Within PBEsol, for the best-conducting or the mean polarisation, Sr5Sn3 (space group I4/mcm) (wavelength: 633, thickness: 10) (remark: above a zero of ε1 at 0.27 eV that is too damped to count) is found to have a lowest plasmon energy (best-conducting or mean polarization) of 10.38 eV.
Mg2GeO4 (space group Fd-3m) was studied in HSE06 hybrid DFT, where its calculated smallest direct gap equals 5.22 eV and its calculated Eg (with SOC) equals 5.21 eV. As measured, Mg2GeO4 (spinel, Fd-3m) has an optical gap of 5.1 eV (film, spectroscopic ellipsometry).
BaAsF (space group P21/m) was studied in r2SCAN+rVV10, where its heat of formation equals -2.53 eV per atom.
Within DD-r2SCANH with spin-orbit coupling, Cd2SeS (space group P3m1) is found to have a calculated bandgap energy of 2.02 eV.
Within r2SCAN with the gap of HSE06, with independent particles, ScInTe3 (space group Cmc21) is found to have a max. principal optical refractive index extrapolated to zero photon energy of 3.12 and an E0 (Wemple-DiDomenico model) of 3.4 eV.
Within r2SCAN meta-GGA, VRh3 (space group Pm-3m) is found to have a heat of formation of -0.41 eV per atom.
TlPbSe2 (space group Pmmn) was studied in vdW-DF3-opt2, where its total magnetic moment per atom equals 0.00 μB/atom.
Within r2SCAN meta-GGA, NbRuSi (space group Ima2) is found to have a K0 of 243 GPa.
Within HSE06 hybrid DFT, RbZnScTe3 (space group Cmcm) is found to have a calculated smallest direct gap of 1.73 eV.
Within DFT (PBEsol), Li2Ti3O6 (space group Fddd) (wavelength: 633, thickness: 10) is found to have a ΔR between polarizations at 633 nm of 34 points, an average 400–700 nm optical absorption per particle volume for a small spherical nanoparticle in water of 7.6 μm² per μm³, an average 700–1350 nm optical absorption per particle volume for a small spherical nanoparticle in water of 28.1 μm² per μm³ and a mean interband contribution to Im ε between 800 and 2500 nm of 3.1.
aragonite-type EuCO3 was studied in r2SCAN meta-GGA (remark: the magnetic order is undecided), where its maximum local moment m_max equals 6.77 μ_B, its μ0M equals 1.28 T and its magnetic energy difference ΔE = E_other − EFM (lowest-energy other order) equals 2 meV per magnetic atom.
the HfTiO4(012) surface (space group P21212) was studied in r2SCAN meta-GGA, where its specific surface energy equals 1.23 J/m².
ZnAlSbTe (space group Pmn21) was studied in Meep, on r2SCAN with the gap of HSE06, where its efficiency η of a metalens zone (λ = 365 nm) equals 11.1 %.
Within r2SCAN meta-GGA, NaNbS2 (space group P63/mmc) is found to have a calculated bandgap energy of 0.82 eV.
Ca3RhGa3 (space group Imm2) was studied in r2SCAN meta-GGA, where its shear modulus μ equals 24 GPa and its E-modulus equals 60 GPa.
Within r2SCAN meta-GGA, V3GeN (space group Cmcm) is found to have a total magnetic moment per atom of 0.00 μB/atom.
Within Slack's formula on r2SCAN's elastic constants, Rb2CuTaTe4 (space group Fddd) is found to have a Slack-model lattice thermal conductivity κL at 300 K of 0.174 W/m-K.
ZrGeO4 (space group I41/a) was studied in AMSET (on r2SCAN's bands), where its electron mobility in the photodiode equals 32.8 cm2/V·s and its hole mobility in the photodiode equals 8.6 cm2/V·s.
Within r2SCAN meta-GGA, BaSrV4N8 (space group P-31m) is found to have a shear modulus μ of 47 GPa and an E-modulus of 122 GPa.
Within r2SCAN+U, Mn2V3O8 (space group Pca21) is found to have a total magnetic moment per atom of 1.00 μB/atom.
Within AMSET without the carriers' screening of phonons (r2SCAN's bands fitted to HSE06's, with spin-orbit coupling), Mg3SeS2 (space group C2/c) (temperature: 900, bands: hse06, carriers: holes, doping: 19) is found to have a S (AMSET, p = 10¹⁹ cm⁻³, T = 900 K) of 547 μV K⁻¹, a maximum p-type power factor at 900 K from AMSET of 8.0 μW/(cm K²), an AMSET best-axis power factor S²σ at optimal hole doping at 900 K of 8.9 μW/(cm K²), a p-type power factor anisotropy at 900 K (AMSET, best-axis peak over worst-axis value at the same doping) of 1.3 and a ZT_max (p-type, T = 900 K, κph assumed) of 0.52.
Ca3Mo2O7 (space group Cmc21) was studied in r2SCAN meta-GGA, where its K0 equals 157 GPa.
Fe2Ti2O7 (space group C2/m) was studied in r2SCAN+U, where its calculated smallest direct gap equals 2.70 eV.
Within r2SCAN with the coupling to phonons, Y2PS (space group R-3m) (spin-orbit: if heavy) is found to have a Sommerfeld constant from r2SCAN with any spin-orbit coupling correction included of 3.79 mJ/(mol K²).